Calculated properties

Q: What does r2SCAN+D4 give for MgBeZn2Te4 (R3m)?
A: The cell volume per atom is 28.0 Å3/atom.